[r2SCAN+rVV10 with HSE06 band edges] PtS2/PtSe2 vdW heterojunction: conduction band offset of PtS2 with respect to PtSe2 = -0.110 eV
[r2SCAN+rVV10 with HSE06 band edges] GeS (100) [Pnma]/Ba3As14 (001) [P2_1/c]: valence band offset of GeS with respect to Ba3As14 = 1.08 eV, conduction band offset of GeS with respect to Ba3As14 = 1.01 eV
[r2SCAN+rVV10] WN (0001) [P-6m2] on top of SrHg (111) [Pm-3m]: W_sep = 3.07 J/m^2, shortest nearest-neighbor distance across the interface = 2.48 angstrom, ΔΦ (WN relative to SrHg) = 4.21 eV
[r2SCAN+rVV10] RbErO2 (0001) [R-3m] on top of CuInSe2 (103) [I-42d], lattice match 2: W_sep = 0.383 J/m^2, shortest nearest-neighbor distance across the interface = 3.28 angstrom, interface dipole = -3.63 eV